Simulation summary

Crystal & measured & Theory & Remark & Result \\
\hline
MgGeP2(110) on CuGaSe2(110) & - & r2SCAN+rVV10 with HSE06 band edges & not checked against measurements & VBO (film relative to the substrate) -0.36 eV; CBO (film relative to the substrate) 0.36 eV \\
F-43m AlP(100) on I-42d ZnGeP2(100), fit 3 & - & HSE06 hybrid DFT & not checked against measurements & VBO (film relative to the substrate) -0.65 eV; CBO (film relative to the substrate) -0.25 eV \\
F-43m CuI(110) on I-42d CuAlTe2(110) & - & r2SCAN+rVV10 with dielectric-dependent hybrid r2SCAN band edges & not checked against measurements & VBO (film relative to the substrate) -0.54 eV; CBO (film relative to the substrate) 0.17 eV \\
Ge(110) on Ca3SnO(110) & - & r2SCAN+rVV10 with HSE06 band edges & - & VBO (film relative to the substrate) -0.31 eV; CBO (film relative to the substrate) 0.12 eV \\
FeSi(110) on MgSc2S4(110) & - & r2SCAN+rVV10 with HSE06 band edges & - & VBO (film relative to the substrate) 1.55 eV; CBO (film relative to the substrate) 0.40 eV \\
ZnAl2Te4(100) on PbSe(100) & - & r2SCAN+rVV10 with HSE06 band edges & - & VBO (film relative to the substrate) -1.76 eV \\
SnS(100) on hexagonal CdS(10-10) & the interface of SnS with CdS: valence band offset 1.34 eV (SnS's edge is the higher, film, electrodeposited SnS on chemical bath CdS, XPS), conduction band offset 0.24 eV (SnS's edge is the higher, film, electrodeposited SnS; from valence offset and gaps, XPS) & r2SCAN+rVV10 with HSE06 band edges & this method missed its lab check & VBO (film relative to the substrate) 1.08 eV; CBO (film relative to the substrate) 0.12 eV \\
CuInTe2(110) on AgAlTe2(110) & - & r2SCAN+rVV10 & not checked against measurements & VBO (film relative to the substrate) 0.55 eV; CBO (film relative to the substrate) -0.74 eV \\
CuBr(100) on AlGaAs2(001) [zincblende (100)], lattice match 4 & - & r2SCAN+rVV10 & not checked against measurements & VBO (film relative to the substrate) 0.73 eV; CBO (film relative to the substrate) 0.22 eV \\
F-43m ZnS(100) on Pbcn Rh2O3(100) & - & r2SCAN+rVV10 with HSE06 band edges & - & VBO (film relative to the substrate) -0.42 eV; CBO (film relative to the substrate) 0.42 eV \\
Cu2O(111) on HfS2(0001) & - & r2SCAN+rVV10 with HSE06 band edges & - & VBO (film relative to the substrate) 0.88 eV; CBO (film relative to the substrate) 0.99 eV \\
Ba4As2O(001) on Si2CN4(100) & - & r2SCAN+rVV10 with HSE06 band edges & - & VBO (film relative to the substrate) 2.85 eV; CBO (film relative to the substrate) -1.79 eV \\
P42/mnm ZnF2(110) on R-3m MgCN2(01-12) & - & r2SCAN+rVV10 with HSE06 band edges & - & VBO (film relative to the substrate) -2.61 eV; CBO (film relative to the substrate) -1.49 eV \\
MgTe2(100) on In2O3(100) & - & r2SCAN+rVV10 with HSE06 band edges & - & VBO (film relative to the substrate) 2.29 eV; CBO (film relative to the substrate) 1.43 eV \\
TaBO4(110) on cubic GaN(110) & - & r2SCAN+rVV10 with HSE06 band edges & - & VBO (film relative to the substrate) -1.80 eV; CBO (film relative to the substrate) 0.49 eV \\
SrTiO3(100) on La2O2S(01-11) & - & r2SCAN+rVV10 with HSE06 band edges & - & VBO (film relative to the substrate) -0.71 eV; CBO (film relative to the substrate) -1.46 eV \\